Computed values

Ba4Hf3O10 (space group I4/mmm) was studied in MACE-MPA-0 (machine-learned potential), where its softest optical mode frequency at q = 0 (negative if unstable) equals 50.36 cm-1.

NaLi2Rh3O6 (space group R-3) was studied in DFT (PBEsol), where its bulk elastic modulus equals 119 GPa.